[r²SCAN+rVV10] OH/H2O-terminated GaN(0001) (3:1, one ligand on every top Ga) after OH-to-Br exchange at 8.6 sites/nm², 1.05 nm^2 surface supercell (remark: a rebuilt layer, which a real surface needn't reach; the polar slab has an unscreened field; the starting surface has a lower form): mean net Bader charge before modification, lifted surface Ga atoms bonded to 2 added Br atoms = 1.74 e, average Bader charge after modification on lifted surface Ga bonded to 2 added Br = 1.70 e